Computed values

* NiO₄V [C2/c, monoclinic], (110) slab, 13.6 Å film: r²SCAN+rVV10 (remark: doubtful: the run may have ended in a false, metastable or unconverged electronic or spin state) magnetization M 0.22 Bohr magnetons per atom
* MnRuScSi₂ [I4̄m2, tetragonal]: hybrid DFT (HSE06) magnetization M 0.58 Bohr magnetons per atom
* CoPt [R3m, rhombohedral]: r²SCAN+rVV10 magnetization M 1.13 Bohr magnetons per atom [expt.: CoPt (CuAu type, P4/mmm): saturation moment per atom = 1 μB (0 K, ordered state)]
* D019 Co3Pt [P63/mmc]: HSEsol magnetization M 1.57 Bohr magnetons per atom